| crystal | symmetry | system | functional | remark | result |
|---|---|---|---|---|---|
| NbWMo | Fmm2 | +1.2% biaxial strain in the (001) plane | optB88-vdW | - | N(E) within ~0.2 eV of E_F 0.501 states/eV per atom; avg. Fermi velocity v_F 7.997 10⁵ m/s |
| Co2NiCu | Pmm2 | -1.2% biaxial strain in the (001) plane | PBEsol | - | N(E) within ~0.2 eV of E_F 1.049 states/eV per atom; avg. Fermi velocity v_F 2.544 10⁵ m/s; spin polarisation of the electronic states near the Fermi level -69.91 %; largest on-site spin moment 1.604 μ_B; elastic strain energy 3.545 meV/atom; ⟨σ_∥⟩ (tension positive) -4.488 GPa |
| L12 Co3Nb | Pm-3m | - | LDA (VWN) | - | N(E) within ~0.2 eV of E_F 0.999 states/eV per atom; avg. Fermi velocity v_F 2.648 10⁵ m/s |
| Sb | Im-3m | - | rSCAN | - | N(E) within ~0.2 eV of E_F 0.594 states/eV per atom; avg. Fermi velocity v_F 14.77 10⁵ m/s |
| monoclinic WP2 | - | (001) biaxial strain, ε = -1.5% | PBEsol | - | N(E) within ~0.2 eV of E_F 0.263 states/eV per atom |
| SnCdPtCa | Amm2 | biaxially strained by +3% in the (010) plane, cell otherwise fixed | PBEsol | - | N(E) within ~0.2 eV of E_F 0.371 states/eV per atom; elastic strain energy 17.81 meV/atom; ⟨σ_∥⟩ (tension positive) 4.122 GPa |
| ScPtAgGa | F-43m | - | PBEsol | - | N(E) within ~0.2 eV of E_F 0.388 states/eV per atom; avg. Fermi velocity v_F 6.122 10⁵ m/s |
| TiZrHf2N4 | Pmm2 | (001) biaxial strain, ε = +2% | PBE | - | N(E) within ~0.2 eV of E_F 0.377 states/eV per atom; elastic strain energy 13.68 meV/atom; ⟨σ_∥⟩ (tension positive) 9.582 GPa |
| Mn2Ir3Cu3 | P-4m2 | at 15 GPa | revPBE | - | N(E) within ~0.2 eV of E_F 0.663 states/eV per atom; spin polarisation of the electronic states near the Fermi level 38.84 %; largest on-site spin moment 2.970 μ_B |
| Ga2NP | P3m1 | - | PBE+D3(BJ) | - | N(E) within ~0.2 eV of E_F 0.081 states/eV per atom |
| Cu2Ni3Co2 | R3m | - | PW91 | - | N(E) within ~0.2 eV of E_F 1.032 states/eV per atom; spin polarisation of the electronic states near the Fermi level -65.48 %; largest on-site spin moment 1.759 μ_B |
| TiZrH2 | Pmmm | +2% [010] uniaxial strain | PBEsol | - | N(E) within ~0.2 eV of E_F 0.594 states/eV per atom; avg. Fermi velocity v_F 2.840 10⁵ m/s; elastic strain energy 1.567 meV/atom; uniaxial stress (tension positive) 2.469 GPa |
| 3R-TaS2 | R3m | - | LDA | - | N(E) within ~0.2 eV of E_F 0.728 states/eV per atom; avg. Fermi velocity v_F 2.873 10⁵ m/s |
| SnSi3C2Ge2 | P3m1 | - | PBEsol | - | N(E) within ~0.2 eV of E_F 0.188 states/eV per atom |
| cubic perovskite NbSrO3 | Pm-3m | +1% [001] uniaxial strain | PBEsol | doubtful | N(E) within ~0.2 eV of E_F 0.237 states/eV per atom |
| TiN | P63/mmc | - | r²SCAN | - | N(E) within ~0.2 eV of E_F 0.472 states/eV per atom; avg. Fermi velocity v_F 5.003 10⁵ m/s |
| CuCdS2 | P3m1 | - | AM05 | - | N(E) within ~0.2 eV of E_F 0.553 states/eV per atom; avg. Fermi velocity v_F 3.545 10⁵ m/s; arithmetic mean of the Voigt and Reuss shear moduli 14.80 GPa; isotropic Young's modulus in the Voigt–Reuss–Hill (VRH) scheme 41.32 GPa; single-crystal elastic constant C11 82.16 GPa; single-crystal elastic constant C12 53.56 GPa |
| WInAs3 | R-3c | - | PBE | - | N(E) within ~0.2 eV of E_F 0.494 states/eV per atom |
| MgAu | P63/mmc | - | PBE | - | N(E) within ~0.2 eV of E_F 0.295 states/eV per atom; avg. Fermi velocity v_F 10.21 10⁵ m/s |
| cubic Laves phase Cu2Mg | - | (111) biaxial strain, ε = -2.25% | PBE | - | N(E) within ~0.2 eV of E_F 0.404 states/eV per atom |
| Cu5Ta2Ti3 | P3m1 | - | PBEsol | - | N(E) within ~0.2 eV of E_F 0.960 states/eV per atom |
| CaWO3 | Pm-3m | at 4 GPa | PBEsol | - | N(E) within ~0.2 eV of E_F 0.312 states/eV per atom |
| ZrTiCr2N4 | P2/m | - | PBEsol | - | N(E) within ~0.2 eV of E_F 0.258 states/eV per atom; spin polarisation of the electronic states near the Fermi level -63.92 %; largest on-site spin moment 2.228 μ_B |
| MoV2N3 | Immm | - | r²SCAN | - | N(E) within ~0.2 eV of E_F 0.832 states/eV per atom |
| WNbO4 | Cmmm | uniaxially strained by +1.5% along [100], zero transverse strain | PBEsol | - | N(E) within ~0.2 eV of E_F 0.482 states/eV per atom; elastic strain energy 5.060 meV/atom; uniaxial stress (tension positive) 9.758 GPa |
| Ca6MgTl | R-3m | - | r²SCAN | - | N(E) within ~0.2 eV of E_F 0.679 states/eV per atom |
| MoTiN | P3m1 | - | PW91 | - | N(E) within ~0.2 eV of E_F 0.403 states/eV per atom; avg. Fermi velocity v_F 4.930 10⁵ m/s |
| NiPtCo2Si4 | Pm | P = 6 GPa | PBE | - | N(E) within ~0.2 eV of E_F 0.309 states/eV per atom |
| TaSi | P63/mmc | P = 3 GPa | LDA | - | N(E) within ~0.2 eV of E_F 0.802 states/eV per atom |
| NbTa2N3 | P-6m2 | - | PBEsol | - | N(E) within ~0.2 eV of E_F 0.055 states/eV per atom |
| ScBN2 | P-6m2 | - | LDA | - | N(E) within ~0.2 eV of E_F 0.442 states/eV per atom; avg. Fermi velocity v_F 1.793 10⁵ m/s |
| CuNi | I41/amd | - | vdW-DF-cx | doubtful | N(E) within ~0.2 eV of E_F 1.173 states/eV per atom |